{"formula": "Al₅C₃N", "sg": "P6₃mc, hexagonal", "case": "+1% uniaxial strain parallel to [112̄0]", "xc": "PBEsol", "static dielectric constant": 15.5}
{"formula": "Rb₂TeBr₃Cl₃", "sg": "Cm, monoclinic", "xc": "BLYP", "ΔHf [eV/atom]": -1.21}
{"formula": "SrZnInCdGa", "sg": "C2, monoclinic", "xc": "PBEsol", "mean atomic volume [A^3/atom]": 23.1}
{"formula": "Fr2MoOCl5", "sg": "I4mm", "xc": "r²SCAN", "average electron effective mass [m_e]": 2.25}
{"formula": "In2Ga5As6Sb", "sg": "R3m", "xc": "HSE06", "remark": "doubtful: the gap is so narrow that the bands may be inverted", "hole conductivity effective mass (directional harmonic mean) [m_e]": 0.113}
{"formula": "HgB₂C₈N₈", "sg": "P3̄m1, trigonal", "case": "ε_biax = +3% in the (0001) plane", "xc": "PBEsol0", "theoretical lowest direct band-gap energy E_dir [eV]": 7.284}
{"formula": "B2 ruthenium aluminide", "xc": "LDA", "electronic DOS in a window of about ±0.4 eV centered on the Fermi energy [states/eV per atom]": 0.738}
{"formula": "GeSi₅", "sg": "P3m1, trigonal", "case": "P = 1 GPa", "xc": "HSE06", "theoretical band gap Eg [eV]": 1.11}